1. the gas-phase reaction Si(CF3)4 → Si(CF3)3 + CF3: a collision-limit estimate on CCSD(T)//PBE0-D3(BJ) (remark: not checked against measurements) log₁₀ of the upper-bound high-pressure-limit rate coefficient in s⁻¹ at 200 °C -17.7, log₁₀ of the upper-bound high-pressure-limit rate coefficient in s⁻¹ at 300 °C -11.0, log₁₀ of the upper-bound high-pressure-limit rate coefficient in s⁻¹ at 400 °C -6.4
2. initially bare TiN(111), ending in Ti, after replacing 6.5 N per nm² by 3 Cl each, 0.93 nm^2 surface supercell: r²SCAN+rVV10 (remark: a rebuilt layer, which a real surface needn't reach; r2SCAN+rVV10's magnetism here may be an artefact; the slab may be too thin) mean Bader charge before modification of surface Ti bonded to 1 Cl of the added atoms 1.42 e, average Bader charge on surface Ti atoms with 1 added Cl, after surface modification 1.21 e, initial mean bond distance to back-bonded N neighbours, intact bonds, for surface Ti that takes up 1 added Cl 2.096 angstrom, post-modification average Ti–N back-bond distance (unbroken bonds) at surface Ti sites with 1 added Cl 2.074 angstrom
3. isolated neutral Sr–La atom pair, in the lowest electronic state located: scalar-relativistic r²SCAN energy spacing of the two most stable electronic configurations identified at an interatomic distance of 2 Å 0.46 eV, energy spacing of the two most stable electronic configurations identified at an interatomic distance of 2.2 Å 0.31 eV, energy spacing of the two most stable electronic configurations identified at an interatomic distance of 2.4 Å 0.14 eV, energy spacing of the two most stable electronic configurations identified at an interatomic distance of 2.6 Å 0.02 eV, energy spacing of the two most stable electronic configurations identified at an interatomic distance of 2.8 Å 0.03 eV, energy spacing of the two most stable electronic configurations identified at an interatomic distance of 3 Å 0.01 eV
4. clean Ru(0001), surface Ru atom (bonded to 9 Ru, and to Mo of the adsorbate; level with the adsorbate-free surface's top heavy atom; one of 2 alike) beside the adsorbed product of the step MoO2Cl* → MoO2* + Cl* (earlier: MoO2Cl2 dissociates at its bond to Cl), surface coverage 0.99 nm⁻²: RPBE ΔSCF on r²SCAN+rVV10 geometries (remark: its lab check passed, but had no case like this; the product may have lower forms) Ru 3d5/2 binding energy (referenced to the Fermi level, calibrated to one measured line) 279.63 eV, Ru 3d5/2 BE shift from the substrate signal -0.37 eV
5. gallium(III) nitride (P6$_3$mc), hexagonal wurtzite, hydrostatic expansion: r2SCAN negative pressure −P at an average linear strain of 0.8% 4.40 GPa, negative pressure −P at an average linear strain of 2% 10.2 GPa, negative pressure −P at an average linear strain of 4% 17.8 GPa, negative pressure −P at an average linear strain of 6% 23.3 GPa, negative pressure −P at an average linear strain of 8% 27.1 GPa, negative pressure −P at an average linear strain of 10% 29.5 GPa
6. aqueous species In(H$_2$P$_2$O$_7$)(H$_2$O)$_5$⁺, octahedral, singlet, ligand bound by 1 phosphoryl O, protonated at phosphoryl O ×2; ligand, in any protonation state: pyrophosphate: B3LYP-D4/C-PCM with no outer waters length of the O–H bond to the most positive H atom 0.973 angstrom, ZPVE 466.8 kJ/mol, coordination number of indium 6
7. non-crystalline In–Ga–Zn oxide with [In]:[Ga]:[Zn] = 2:1:1, Zn atom (bonded to 4 O at 1.92 to 2.13 Å), defect-free quenched configuration #6: r²SCAN with semicore states (remark: such values missed their lab check; a learned potential made the glass; the sign means little, as η is near 1) ⁶⁷Zn C_Q 27.6 MHz
8. 1L-GaTe (GaSe type) on polar 1L α-In$_2$Se$_3$, 1×1 on 1×1 cells, the polar layer strained to fit, the polar layer's dipole towards GaSe-type GaTe, which lies on its fourfold side: HSE06 on r²SCAN+rVV10 geometries (remark: not checked against measurements) calculated band gap 1.62 eV